* SnAgNi2 (Ama2), 2 GPa: hybrid DFT (HSE06) mean density of states in a window of roughly ±0.2 eV centred on E_F 0.400 states/eV per atom
* IrMnLaP2 (F222): DFT (r2SCAN) (remark: doubtful: it includes the strain energy of another functional's geometry) formation energy -0.99 eV per atom
* CdMgRb2F6 (Fm-3m): HLE16 ⟨ε_∞⟩ 1.897, orientationally averaged refractive index in the long-wavelength limit 1.377, Δn (n_e − n_o) 0.000
* BaSrBiSbO6 (F-43m): DFT (r2SCAN) formation energy -2.24 eV per atom
* NpP (P-6m2): SevenNet-0 (machine-learned potential) B_0 80 GPa
* alpha-As2Te3, shear strain of +3% between the [001] and [010] directions: rev-vdW-DF2 (remark: doubtful: the gap is so narrow that the bands may be inverted) effective mass of electrons 0.17 mₑ [measured: unstrained As2Te3 (C2/m): electron mass 0.36 m_e (300 K)]
* Cd6S2Se3Te (Cm), +1.6% biaxial strain in the (001) plane: evGW@r²SCAN computed minimum direct band gap 1.347 eV
* ZnRu2Mn (R-3m): SOGGA11 magnetization M 0.00 μB/atom
* PtNi4Al5 (P4/m): BLYP mean density of states in a window of roughly ±0.2 eV centred on E_F 0.374 states/eV per atom
* Zn3MgCa3 (Imm2): DFT (PBEsol) formation energy -0.16 eV per atom
* TaLu6O12 (R-3): vdW-DF-C09 mean density of states in a window of roughly ±0.4 eV centred on E_F 0.474 states/eV per atom
* GaMn2Nb (Fm-3m), FM ordering: DFT (r2SCAN) computed E_g 0.00 eV
* C12H4F4Cl2O2 (P-1): r²SCAN+D3(BJ) hole conductivity effective mass (directional harmonic mean) 2.222 mₑ
* SnAlFe6C2 (Fm-3m): MACE-MPA-0 (machine-learned potential) cell volume per atom 11.1 Å3/atom
* Ba4AsTe2I (I4/mmm), cell parameters taken from Ba4SbTe2I: M06-SX computed E_g 1.51 eV
* Zr2HfS6 (C2/m): vdW-DF-cx (remark: doubtful: it includes the strain energy of another functional's geometry) formation energy -1.88 eV per atom